First-principles data

Q: What does r²SCAN give for Li2In3Sn3 in I-4m2?
A: The net moment is 0.0 μB/atom.

Q: What does HSE06 give for orthorhombic PbZnO2 in Pbca?
A: The net moment is 0.0 μB/atom.

Q: What does r²SCAN give for orthorhombic GaAlI4 in P212121?
A: The net moment is 0.0 μB/atom.

Q: What does r2SCAN+rVV10 give for CdSiSb2 in P-4m2?
A: The net moment is 0.0 μB/atom.